{"formula": "AuSnSb", "sg": "No. 156", "xc": "DFT (r2SCAN)", "near-Fermi-level density of states (DOS, window half-width ≈ 0.2 eV) [states/eV per atom]": 0.428, "Fermi-surface average of vF [10⁵ m/s]": 11.49}
{"formula": "Pt2B", "sg": "No. 58", "xc": "rSCAN", "near-Fermi-level density of states (DOS, window half-width ≈ 0.2 eV) [states/eV per atom]": 0.215}
{"formula": "HfFeNiSi2", "sg": "No. 119", "case": "uniaxial ε_[001] = -2.4%, ε⊥ = 0", "xc": "MS-B86bl", "near-Fermi-level density of states (DOS, window half-width ≈ 0.2 eV) [states/eV per atom]": 0.475, "strain energy per atom [meV atom⁻¹]": 9.058, "applied uniaxial stress (σ > 0 for tension) [GPa]": -8.977}
{"formula": "NbRuMo4", "sg": "Cmmm", "xc": "DFT (LDA)", "near-Fermi-level density of states (DOS, window half-width ≈ 0.2 eV) [states/eV per atom]": 0.860}
{"formula": "MnSeF", "sg": "P3m1", "case": "+2.25% shear strain between [11-20] and [1-100]", "xc": "rVV10", "near-Fermi-level density of states (DOS, window half-width ≈ 0.2 eV) [states/eV per atom]": 0.378, "Fermi-surface average of vF [10⁵ m/s]": 2.810, "DOS spin polarization near EF [%]": 99.70, "largest single-site spin moment (m_max) [μ_B]": 3.763, "strain energy per atom [meV atom⁻¹]": 0.347, "shear stress [GPa]": 0.297}
{"formula": "AuO", "sg": "No. 131", "xc": "rSCAN", "near-Fermi-level density of states (DOS, window half-width ≈ 0.2 eV) [states/eV per atom]": 0.348, "Fermi-surface average of vF [10⁵ m/s]": 4.381}
{"formula": "Cd3Zn2Sn", "sg": "No. 123", "xc": "optB86b-vdW", "remark": "doubtful", "near-Fermi-level density of states (DOS, window half-width ≈ 0.2 eV) [states/eV per atom]": 0.382}
{"formula": "In4PN2Sb", "sg": "No. 6", "xc": "hybrid DFT (HSE06)", "near-Fermi-level density of states (DOS, window half-width ≈ 0.2 eV) [states/eV per atom]": 0.118}